Calculated properties

1. a bilayer of GaSe-type GaInS2 (S-Ga-In-S from the bottom) on HfSe2 sliding from AbC AccA to AbC BaaB stacking, sites lettered from the bottom, anions in capitals, strained to a common lattice: HSE06-D3(BJ) on r²SCAN+rVV10 geometries (remark: not checked against measurements) change in the electrostatic potential rise from the vacuum below to the vacuum above -40.0 mV, switchable 2D polarization (half the absolute change in out-of-plane dipole moment per unit area) 0.177 pC/m
2. WSSe bilayer on the AbA BcB-to-AbA CaC sliding path, upper layer Se-W-S and lower layer S-W-Se (bottom to top), at +2% biaxial strain, sites lettered from the bottom, anions in capitals: HSE06-D3(BJ) on r²SCAN+rVV10 geometries (remark: not checked against measurements) change in the electrostatic potential rise from the vacuum below to the vacuum above 80.1 mV, switchable 2D polarization (half the absolute change in out-of-plane dipole moment per unit area) 0.355 pC/m
3. bilayer of PtSSe (S-Pt-Se from the bottom) on GaS sliding from AbbA BcA to AbbA CaB stacking, sites lettered from the bottom, anions in capitals, strained to a common lattice: HSE06-D3(BJ) on r²SCAN+rVV10 geometries (remark: not checked against measurements) change in the electrostatic potential rise from the vacuum below to the vacuum above 92.3 mV, switchable 2D polarization (half the absolute change in out-of-plane dipole moment per unit area) 0.409 pC/m
4. bilayer of GaSe-type Ga2SSe (S-Ga-Ga-Se from the bottom) on ZrS2 sliding from AbC AccA to AbC BaaB stacking, sites lettered from the bottom, anions in capitals, strained to a common lattice: HSE06-D3(BJ) on r²SCAN+rVV10 geometries (remark: not checked against measurements) change in the electrostatic potential rise from the vacuum below to the vacuum above -25.0 mV, switchable 2D polarization (half the absolute change in out-of-plane dipole moment per unit area) 0.111 pC/m
5. a parallel bilayer of MoSi2N4 sliding from AbBcBbA BcCaCcB to AbBcBbA CaAbAaC stacking, at -2% biaxial strain, sites lettered from the bottom, anions in capitals: HSE06-D3(BJ) on r²SCAN+rVV10 geometries (remark: not checked against measurements) change in the electrostatic potential rise from the vacuum below to the vacuum above -198.6 mV, switchable 2D polarization (half the absolute change in out-of-plane dipole moment per unit area) 0.879 pC/m
6. a bilayer of α-In2Se3-type Al2Se3 (fourfold side down) sliding from AbBcA BaAcB to AbBcA CbBaC stacking, sites lettered from the bottom, anions in capitals: HSE06-D3(BJ) on r²SCAN+rVV10 geometries (remark: not checked against measurements) change in the electrostatic potential rise from the vacuum below to the vacuum above -7.7 mV, switchable 2D polarization (half the absolute change in out-of-plane dipole moment per unit area) 0.034 pC/m
7. bilayer of α-In2Se3-type Al2Te3 (fourfold side down) sliding from AbBcA BaAcB to AbBcA CbBaC stacking, sites lettered from the bottom, anions in capitals: HSE06-D3(BJ) on r²SCAN+rVV10 geometries (remark: not checked against measurements; rough, as the gap is nearly or fully closed) change in the electrostatic potential rise from the vacuum below to the vacuum above 5.0 mV, switchable 2D polarization (half the absolute change in out-of-plane dipole moment per unit area) 0.022 pC/m
8. bilayer of H-MoSTe (S-Mo-Te from the bottom) sliding from AbA BaB to AbA CbC stacking, sites lettered from the bottom, anions in capitals: r²SCAN+rVV10 (remark: not checked against measurements; rough, as the gap is nearly or fully closed) change in the electrostatic potential rise from the vacuum below to the vacuum above -8.1 mV, switchable 2D polarization (half the absolute change in out-of-plane dipole moment per unit area) 0.036 pC/m, interlayer binding energy for AbA BaB stacking 23.12 meV Å⁻², interlayer slip barrier from AbA BaB stacking 26.94 meV per unit cell, interlayer sliding barrier per unit area starting from the AbA BaB configuration 2.772 meV Å⁻², sliding barrier ΔE from the AbA CbC state 4.58 meV per unit cell